Simulation summary

amorphous Zr2Al2O7, one H2O molecule, at one cell's lowest site, centred 2.37 Å from the nearest atom of the undisturbed glass, closest contact H to O 1.56 Å by rev-vdW-DF2 on r²SCAN+rVV10 geometries (remark: not checked against measurements; a learned potential made the glass; for the intact gas, which may also react with the glass) → incorporation energy E_inc (free-gas reference, negative means bound) -0.48 eV
BF3 adsorbed on bare MgO(100), coverage 0.71 per nm², intact by HSE06-D3//r²SCAN+rVV10 (remark: not checked against measurements) → electronic adsorption energy ΔE_ads, exothermic negative -2.29 eV
isolated neutral Ar–Bi atom pair, lowest electronic state found, relative to the separate atoms by scalar-relativistic LDA (remark: not checked against measurements; lacks spin-orbit coupling, which matters here) → pair interaction energy at an interatomic distance of 2.8 Å 0.415 eV, pair interaction energy at an interatomic distance of 3 Å 0.169 eV, pair interaction energy at an interatomic distance of 3.25 Å 0.026 eV, pair interaction energy at an interatomic distance of 3.5 Å -0.027 eV, pair interaction energy at an interatomic distance of 3.75 Å -0.042 eV
an O vacancy near the interface of amorphous Al2O3 on amorphous InGa3Zn2O8, 6.5 Å into the amorphous InGa3Zn2O8 from interface 2, at a site bonded to 1 Ga + 2 In + 1 Zn, Fermi level at the VBM of amorphous InGa3Zn2O8, against O2 molecules by HISS (remark: one site in one model; not checked against measurements) → defect formation energy E_f for q = +1 2.01 eV, defect formation energy E_f for q = 0 4.61 eV
H-terminated Si(001)-(2×1), band of the bend of SiH bonded to three Si (mixed with the rock of BH2 bonded to Ge and Si; the lower in wavenumber of 2 such; one mode per cell) at the reacting site after the step BH3(g) + H* → BH2* + H2(g) (at a surface Ge atom next to Si), 2.4 nm² cell by r²SCAN+rVV10 (remark: the product may have lower forms) → harm. freq. 609 1/cm, harmonic band position after H → D exchange 459 1/cm
the gas-phase reaction Ti(NHtBu)(OMe)3 → Ti(OMe)3 + NHtBu by a collision-limit estimate on PBE0-D3(BJ) (remark: not checked against measurements) → log10 of the upper limit to the high-pressure-limit rate constant (s⁻¹) at 200 °C -12.4, log10 of the upper limit to the high-pressure-limit rate constant (s⁻¹) at 300 °C -6.4, log10 of the upper limit to the high-pressure-limit rate constant (s⁻¹) at 400 °C -2.2
SiCl2OCH(CH3)2/C49-TiSi2(021) (Si-terminated, a < c < b) by RPBE//rev-vdW-DF2 (remark: the same calculation in rev-vdW-DF2 missed its lab check) → formation energy against CH4(g), H2O(g), SiH4(g), HCl(g) and H2(g) 0.61 eV
gas-phase ion-pair formation e⁻ + SeMe(iPr) → SeMe⁻ + iPr⁺ + e⁻ by r²SCAN-D4//ωB97X-D3(BJ) (remark: not checked against measurements) → 0 K thermochemical threshold energy 8.05 eV